First-principles data

When an O atom (bonded to 2 In, 1 Ga and 1 Zn; to 1 In, 1 Ga and 1 Zn without the defect; 3.76 Å from the defect) at interstitial H (charge +1; as a hydroxyl; nearest metals Ga at 2.5 Å, In at 2.7 Å, In at 2.7 Å, In at 2.8 Å and Zn at 3.1 Å) in amorphous InGaZnO$_{4}$ with a low mass density of 5.53 g cm⁻³ is calculated with HSE06 on r2SCAN geometries (remark: such values missed their lab check; a learned potential made the glass), the electric quadrupole coupling constant C_Q of the O-17 nucleus is 4.76 MHz.